Simulation summary

Task: estimate the r2SCAN+rVV10 result for In2O3 (amorphous) (over an ensemble of 5 cells of 105 atoms) (remark: a learned potential made the glass).
Answer: density 7.03 g/cm³

Task: estimate the rev-vdW-DF2 result for solid Gd(C13H28N3)(C5H5)2 (C13H28N3 has SMILES CC(C)N=C([N-]C(C)C)N(C(C)C)C(C)C) (molecular crystal, sp. gr. P21/c, Z(primitive) = 4, assumed isotypic with the Y analogue).
Answer: density 1.504 g/cm³ and lattice constant along the unique axis 29.722 Å

Q: What does r2SCAN+rVV10 give for tetragonal (P42/nmc) HfO2 with Ca on 6.25% of the cation sites and W on 6.25% of the cation sites (stress-free, one quasi-random Hf28Ca2W2O64 cell) (remark: the tetragonal cell is distorted, and is tetragonal only on average)?
A: The density is 9.993 g/cm³ and the effective polar phonon frequency is 196 cm-1.

Task: estimate the rev-vdW-DF2 result for solid FeMn(acac)3(hfac)2 (crystalline molecular solid, P-1, 2 formula units per primitive unit cell, crystallographic disorder removed in the model).
Answer: density 1.705 g/cm³

Task: estimate the GGA-PBEsol result for randomly placed In atoms on W sites in W in Im-3m (12.0 per 100 lattice sites).
Answer: density 18.2 g/cm³ and volume change from the perfect crystal with as many sites (uncertain by 0.5 points or more) 3.1 %

Q: What does GGA-PBEsol give for randomly placed Pd atoms on Ru sites in Ru in P63/mmc (3.1 per 100 lattice sites)?
A: The density is 12.7 g/cm³ and the volume change from the perfect crystal with as many sites (uncertain by 0.5 points or more) is 0.2 %.

Q: What does r2SCAN+rVV10 give for ZrO2 in the tetragonal P42/nmc phase with 6.25% tin substitution on the cation sublattice (epitaxially strained to the (111) plane of the polar phase at +2% biaxial strain, in its own lowest-energy orientation, single Zr30Sn2O64 SQS) (remark: the tetragonal cell is distorted, and is tetragonal only on average)?
A: The density is 6.047 g/cm³ and the effective polar phonon frequency is 198 cm-1.

Q: What does GGA-PBEsol give for randomly placed Cu atoms on Ti sites in titanium(III) nitride in Fm-3m (Ti-site fraction 24%, overall site fraction 12.0/100)?
A: The density is 5.74 g/cm³ and the volume change from the perfect crystal with as many sites (uncertain by 0.5 points or more) is 1.8 %.

Task: estimate the GGA-PBEsol result for randomly placed Ru atoms on Rh sites in metallic rhodium in Fm-3m (N_defects/N_sites = 25.0/100).
Answer: density 12.7 g/cm³ and volume change from the perfect crystal with as many sites (uncertain by 0.5 points or more) -0.5 %

Task: estimate the r2SCAN+rVV10 result for tetragonal (P42/nmc) Hf0.5Zr0.5O2 with Al on 3.12% of the cation sites and P on 3.12% of the cation sites (stress-free, one quasi-random Hf15Zr15AlPO64 cell) (remark: the tetragonal cell is distorted, and is tetragonal only on average).
Answer: density 8.022 g/cm³

Q: What does rev-vdW-DF2 give for solid Nb2(OiPr)8(OMe)2 (molecular lattice, sp. gr. P-1, primitive-cell Z = 1, hypothetical packing borrowed from the Ta congener)?
A: The density is 1.327 g/cm³ and the lowest optical phonon wavenumber at Γ is 31 cm-1.

Q: What does rev-vdW-DF2 give for solid Mn(C17H23)2 (C17H23 has SMILES CC(C)(C)c1c[c-](C(C)(C)C)c2ccccc12) (P21/c molecular crystal with 4 formula units in the primitive unit cell)?
A: The density is 1.213 g/cm³ and the lattice constant along the unique axis is 9.681 Å.

Q: What does rev-vdW-DF2 give for solid Sc(C12H22NO2)3 (C12H22NO2 has SMILES CCC(C=C([O-])C(C)(C)C)=NCCOC) (molecular crystal, space group P21/c, 4 formula units per primitive cell, hypothetical packing copied from the Er analogue)?
A: The density is 1.179 g/cm³ and the lattice constant along the unique axis is 9.661 Å.

Q: What does rev-vdW-DF2 give for solid Al3(C6H18PSi2)3H6 (C6H18PSi2 has SMILES C[Si](C)(C)[P-][Si](C)(C)C) (molecular crystal, space group P63)?
A: The density is 1.053 g/cm³, the lattice constant a is 11.736 Å, the lattice constant c is 16.373 Å and the lowest optical phonon wavenumber at Γ is 10 cm-1.

Task: estimate the r2SCAN+rVV10 result for Zn,Mo-codoped polar orthorhombic ZrO2 (Pca2₁) with 6.25% Zn and 6.25% Mo on the cation sites (relaxed lattice parameters and positions (zero stress), one Zr28Zn2Mo2O64 SQS, no configurational averaging).
Answer: density 6.021 g/cm³ and effective polar phonon frequency 290 cm-1

Task: estimate the rev-vdW-DF2 result for solid Fe(C11H11ClSi) (C11H11ClSi has SMILES C[Si](Cl)(c1ccc[cH-]1)c1ccc[cH-]1) (molecular crystal, space group Cc, 2 formula units per primitive cell).
Answer: density 1.662 g/cm³, lattice constant along the unique axis 10.125 Å and lowest optical phonon wavenumber at Γ 38 cm-1